DFT results

CHGNet 0.3.0 (machine-learned potential) run on PtCu in P3m1, No. 156, +1.5% equibiaxial strain in (0001) finished: energy relative to the unstrained structure = 4.447 meV/atom, half-trace of the in-plane stress tensor (compression negative) = 3.264 GPa
CHGNet 0.3.0 (machine-learned potential) run on L10 NiFe in P4/mmm, -1.5% uniaxial strain along [001] finished: energy relative to the unstrained structure = 0.281 meV/atom, applied uniaxial stress (σ > 0 for tension) = -0.498 GPa
Stillinger-Weber (force field) run on CdZn5SeTe5 in P3m1, No. 156, (11-20) biaxial strain, ε∥ = +2.4%, ε⊥ = 0 finished: energy relative to the unstrained structure = 12.25 meV/atom, half-trace of the in-plane stress tensor (compression negative) = 2.826 GPa
PBEsol run on PtNi4Zn5 in C2/m, No. 12, -3% uniaxial deformation along [100] finished: energy relative to the unstrained structure = 4.151 meV/atom, applied uniaxial stress (σ > 0 for tension) = -3.399 GPa
PBEsol run on Al4P2AsSb in Pmm2, No. 25, -1% equibiaxial strain in (010) finished: energy relative to the unstrained structure = 2.241 meV/atom, half-trace of the in-plane stress tensor (compression negative) = -1.506 GPa
MACE-MPA-0 (machine-learned potential) run on TiSnS4, 2D sheet, +3% in-plane biaxial strain finished: energy relative to the unstrained structure = 16.14 meV/atom, mean normal membrane stress (tension positive) = 2.159 N/m
PBE run on rutile TiO2 in P42/mnm, No. 136, (001) biaxial strain, ε∥ = +3%, ε⊥ = 0 finished: energy relative to the unstrained structure = 22.27 meV/atom, half-trace of the in-plane stress tensor (compression negative) = 10.30 GPa
SevenNet-l3i5 (machine-learned potential) run on MgZnO2 in R-3m, +1.5% biaxial strain in the (0001) plane finished: energy relative to the unstrained structure = 4.251 meV/atom, half-trace of the in-plane stress tensor (compression negative) = 4.521 GPa
PBE+D3 run on Se in P3121, No. 152, (0001) biaxial strain, ε∥ = -2.25%, ε⊥ = 0 finished: energy relative to the unstrained structure = 4.530 meV/atom, half-trace of the in-plane stress tensor (compression negative) = -0.930 GPa
PET-OMAD-S (machine-learned potential) run on TiWO5 in Amm2, No. 38, -1.2% equibiaxial strain in (010) finished: energy relative to the unstrained structure = 5.630 meV/atom, half-trace of the in-plane stress tensor (compression negative) = -5.857 GPa
PBE run on HgMgS2 in P3m1, -1% uniaxial strain along [0001] finished: energy relative to the unstrained structure = 0.517 meV/atom, applied uniaxial stress (σ > 0 for tension) = -0.636 GPa
PET-OMat-S (machine-learned potential) run on LaB6 in Pm-3m, No. 221, +0.75% uniaxial deformation along [001] finished: energy relative to the unstrained structure = 0.774 meV/atom, applied uniaxial stress (σ > 0 for tension) = 3.176 GPa